{"compound": "triclinic ordered Sn0.375Si0.375Ge0.25", "space_group": "P1", "method": "SCAN", "remark": "doubtful: it includes the strain energy of another functional's geometry", "energy of mixing ΔE_mix (reference states: Sn3Ge5 and Sn3Si5, both in space group R3) [meV/atom]": 10.94}